Calculated properties

compound	space group	case	theory	result	measured
intermetallic NiFe(11-20) surface	P-6m2	slab thickness = 4.9 Å	MACE-MPA-0 (machine-learned potential)	surface energy σ 2.39 J m⁻²	-
zinc-blende GaP	F-43m	neutral phosphorus-on-gallium antisite (P_Ga), supercell size: 32 atoms	PBE+D3(BJ)	calculated largest eigenvalue gap in the neighborhood of the Fermi level 0.601 eV; calculated ε(lowest unoccupied) − ε(highest occupied) 0.252 eV	undoped GaP (cubic, F-43m): band gap 2.26 eV (300 K)
ZnGePAs(11-20) surface	R3m	slab thickness = 8.0 Å	DFT (PBE)	nearest-neighbor distance averaged over all atoms 2.383 angstrom; geometric slab thickness excluding atomic radii 7.034 angstrom; shortest nearest-neighbor distance 2.354 angstrom	-
TiGeSi(001) surface	C2/c	slab thickness = 6.5 Å	vdW-DF2	density of states within about 0.2 eV of the Fermi energy 0.961 states/eV per atom	-